1. H2 O5 V2(100) slab (space group #12), 17.9 Å thick film: r²SCAN+D3(BJ) workfunction 5.4 eV
2. BaYZn2Ge2 (space group P-3m1), (11-20) surface, 8.5 Å film: optPBE-vdW workfunction 3.5 eV
3. Cu2 Ge2 Mg2 Y1(11-20) slab (space group #166), 8.4 Å thick film: LDA workfunction 4.1 eV
4. B1 Co6 Ta2(111) slab (space group #225), 12.7 Å thick film: PBEsol workfunction 5.2 eV
5. Ag1 Pt2(100) slab (space group #11), 8.1 Å thick film: mBEEF workfunction 4.8 eV
6. C2 Co1 Sc1(100) slab (space group #129), 8.3 Å thick film: HISS workfunction 3.5 eV
7. Ti4Fe5Ga (space group P4/mmm), (110) surface, 6.2 Å film: PBEsol workfunction 4.6 eV
8. Ru4 Ta1 Ti3(110) slab (space group #123), 10.9 Å thick film: BEEF-vdW workfunction 4.7 eV
9. La3RhSe2 (space group I4/mmm), (110) surface, 12.1 Å film: r2SCAN workfunction 2.6 eV
10. NiZnAs (space group P4/nmm), (001) surface, 22.1 Å film: LDA workfunction 4.8 eV
11. Nb8 Ru1, slab cut parallel to the (101) plane, roughly 9 Å in thickness, a {310} face of the cubic parent, outermost niobium substituted with tantalum: HSE06 (remark: doubtful: this k-mesh is coarse for a metal) workfunction 3.8 eV
12. Mo6 Ta2 W1, slab cut parallel to the (100) plane, ca. 12 Å thick, in the ordered crystal's own setting, outermost Mo sites occupied by Co: PBEsol workfunction 4.5 eV
13. Cu1 Pt2 Si2 Sr1, slab cut parallel to the (10-10) plane, ca. 11 Å thick, in the ordered crystal's own setting, outermost Pt sites occupied by Pd: LDA workfunction 4.4 eV
14. LaIrPtSi2 (space group P4/nmm), (100) surface, 6.3 Å film: mBEEF workfunction 4.1 eV
15. B4 Ta1 V1(11-20) slab (space group #191), 7.6 Å thick film: optPBE-vdW workfunction 5.1 eV
16. RhPt2Al3, (110) film, about 8 Å thick: PBEsol workfunction 5.0 eV